First-principles data

MgPt2Si2 (C2/m), (010) surface, 3.4 Å film; hybrid DFT (HSE06); DOS within ~0.2 eV of EF: 0.456 states/eV per atom